Computed values

compound, space group, theory, result
AsPO4, Cm, "r2SCAN, of the electrons alone, at long wavelengths", refractive index 1.824; birefringence 0.288
sodium lanthanum oxide NaLaO2, R-3m, r2SCAN+rVV10, formation energy -2.88 eV per atom